Simulation summary

Formula, Space group, Method, Result
Ti2AlB2, Cmmm, r²SCAN, "product of λ and the phonons' mean square energy in r2SCAN, with any correction for spin-orbit coupling 410 meV²; logarithmic mean energy of the phonons that couple in r2SCAN, with any correction for spin-orbit coupling 33.8 meV; depairing current density without defects 0.00 MA/cm²"
Zr2Zn2In, Cmmm, r²SCAN, "product of λ and the phonons' mean square energy in r2SCAN, with any correction for spin-orbit coupling 99 meV²; logarithmic mean energy of the phonons that couple in r2SCAN, with any correction for spin-orbit coupling 14.2 meV"
TiGeSi, Cmcm, r²SCAN, "product of λ and the phonons' mean square energy in r2SCAN, with any correction for spin-orbit coupling 183 meV²; logarithmic mean energy of the phonons that couple in r2SCAN, with any correction for spin-orbit coupling 27.2 meV"
ScPtSi, Pnma, "Eliashberg theory (on r2SCAN's linear response, with PBEsol's spin-orbit correction)", "product of λ and the phonons' mean square energy in r2SCAN, with any correction for spin-orbit coupling 182 meV²; logarithmic mean energy of the phonons that couple in r2SCAN, with any correction for spin-orbit coupling 16.4 meV"
RbZnSn3, Cmcm, "Eliashberg theory (on r2SCAN's linear response, with PBEsol's spin-orbit correction)", "product of λ and the phonons' mean square energy in r2SCAN, with any correction for spin-orbit coupling 55 meV²; logarithmic mean energy of the phonons that couple in r2SCAN, with any correction for spin-orbit coupling 8.8 meV"
Ba2PdIn3, Cm, r²SCAN, "product of λ and the phonons' mean square energy in r2SCAN, with any correction for spin-orbit coupling 20 meV²; logarithmic mean energy of the phonons that couple in r2SCAN, with any correction for spin-orbit coupling 7.2 meV"
Ta3Se2, I4/mmm, "Eliashberg theory (on r2SCAN's linear response, with PBEsol's spin-orbit correction)", "product of λ and the phonons' mean square energy in r2SCAN, with any correction for spin-orbit coupling 135 meV²; logarithmic mean energy of the phonons that couple in r2SCAN, with any correction for spin-orbit coupling 13.2 meV"
calcium, Im-3m, r²SCAN, "product of λ and the phonons' mean square energy in r2SCAN, with any correction for spin-orbit coupling 29 meV²; logarithmic mean energy of the phonons that couple in r2SCAN, with any correction for spin-orbit coupling 7.5 meV"
Ti3ZnC2, P63/mmc, r²SCAN, "product of λ and the phonons' mean square energy in r2SCAN, with any correction for spin-orbit coupling 379 meV²; logarithmic mean energy of the phonons that couple 17.7 meV"
Ti4ZnGa5, P4/m, r²SCAN, "product of λ and the phonons' mean square energy in r2SCAN, with any correction for spin-orbit coupling 179 meV²; logarithmic mean energy of the phonons that couple in r2SCAN, with any correction for spin-orbit coupling 20.8 meV"
BaCoRuP2, I-4m2, r²SCAN, "product of λ and the phonons' mean square energy in r2SCAN, with any correction for spin-orbit coupling 167 meV²; logarithmic mean energy of the phonons that couple in r2SCAN, with any correction for spin-orbit coupling 20.3 meV"
ZrMo2Al4, I4/mmm, r²SCAN, "product of λ and the phonons' mean square energy in r2SCAN, with any correction for spin-orbit coupling 190 meV²; logarithmic mean energy of the phonons that couple in r2SCAN, with any correction for spin-orbit coupling 21.6 meV"
KCo2P2, I4/mmm, r²SCAN, "product of λ and the phonons' mean square energy in r2SCAN, with any correction for spin-orbit coupling 169 meV²; logarithmic mean energy of the phonons that couple 24.2 meV"
YCuSb2, P4/nmm, "Eliashberg theory (on r2SCAN's linear response, with PBEsol's spin-orbit correction)", "product of λ and the phonons' mean square energy in r2SCAN, with any correction for spin-orbit coupling 74 meV²; logarithmic mean energy of the phonons that couple 10.2 meV"
YMgIn, P63/mmc, r²SCAN, "product of λ and the phonons' mean square energy in r2SCAN, with any correction for spin-orbit coupling 36 meV²; logarithmic mean energy of the phonons that couple in r2SCAN, with any correction for spin-orbit coupling 14.1 meV"
Sc5Ir3, P63/mcm, "Eliashberg theory (on r2SCAN's linear response, with PBEsol's spin-orbit correction)", "product of λ and the phonons' mean square energy in r2SCAN, with any correction for spin-orbit coupling 131 meV²; logarithmic mean energy of the phonons that couple 9.7 meV"
La3As2Se, Immm, r²SCAN, "product of λ and the phonons' mean square energy in r2SCAN, with any correction for spin-orbit coupling 57 meV²; logarithmic mean energy of the phonons that couple 15.7 meV"
α2-trititanium aluminide, -, r²SCAN, "product of λ and the phonons' mean square energy in r2SCAN, with any correction for spin-orbit coupling 144 meV²; logarithmic mean energy of the phonons that couple 22.8 meV"
Ni5Al6, Immm, r²SCAN, "product of λ and the phonons' mean square energy in r2SCAN, with any correction for spin-orbit coupling 186 meV²; logarithmic mean energy of the phonons that couple 22.1 meV"
BaAgGe, Imm2, r²SCAN, "product of λ and the phonons' mean square energy in r2SCAN, with any correction for spin-orbit coupling 28 meV²; logarithmic mean energy of the phonons that couple 10.0 meV"
Sc2Rh3In, P-3m1, r²SCAN, "product of λ and the phonons' mean square energy in r2SCAN, with any correction for spin-orbit coupling 31 meV²; logarithmic mean energy of the phonons that couple in r2SCAN, with any correction for spin-orbit coupling 17.2 meV"
Li3ZnAl2, P21/m, r²SCAN, "product of λ and the phonons' mean square energy in r2SCAN, with any correction for spin-orbit coupling 214 meV²; logarithmic mean energy of the phonons that couple in r2SCAN, with any correction for spin-orbit coupling 24.4 meV"
Sc5GeS5, C2/m, r²SCAN, "product of λ and the phonons' mean square energy in r2SCAN, with any correction for spin-orbit coupling 155 meV²; logarithmic mean energy of the phonons that couple in r2SCAN, with any correction for spin-orbit coupling 26.6 meV; thermodynamic critical field at 0 K 0 mT"
V3B4, Immm, r²SCAN, "product of λ and the phonons' mean square energy in r2SCAN, with any correction for spin-orbit coupling 724 meV²; logarithmic mean energy of the phonons that couple 43.1 meV"
DyRu2Si2, I4/mmm, r²SCAN, "product of λ and the phonons' mean square energy in r2SCAN, with any correction for spin-orbit coupling 209 meV²; logarithmic mean energy of the phonons that couple in r2SCAN, with any correction for spin-orbit coupling 19.6 meV"
Sn4Sb2P, R-3m, "Eliashberg theory (on r2SCAN's linear response, with PBEsol's spin-orbit correction)", "product of λ and the phonons' mean square energy in r2SCAN, with any correction for spin-orbit coupling 111 meV²; logarithmic mean energy of the phonons that couple in r2SCAN, with any correction for spin-orbit coupling 10.6 meV"
CaRuGe, P4/nmm, r²SCAN, "product of λ and the phonons' mean square energy in r2SCAN, with any correction for spin-orbit coupling 76 meV²; logarithmic mean energy of the phonons that couple in r2SCAN, with any correction for spin-orbit coupling 15.3 meV"
inverse perovskite La3InO, -, r²SCAN, "product of λ and the phonons' mean square energy in r2SCAN, with any correction for spin-orbit coupling 102 meV²; logarithmic mean energy of the phonons that couple in r2SCAN, with any correction for spin-orbit coupling 13.1 meV; thermodynamic critical field at 0 K 0 mT"
ZrIrAl5, P4/mmm, "Eliashberg theory (on r2SCAN's linear response, with PBEsol's spin-orbit correction)", "product of λ and the phonons' mean square energy in r2SCAN, with any correction for spin-orbit coupling 246 meV²; logarithmic mean energy of the phonons that couple in r2SCAN, with any correction for spin-orbit coupling 21.1 meV"